| Crystal | Symmetry | Method | Pt-site Vzz [×10²¹ V/m²] | EFG asymmetry parameter η at the Pt site |
|---|---|---|---|---|
| Ca5Pt | Pnma | r²SCAN | -8.78 | 0.93 |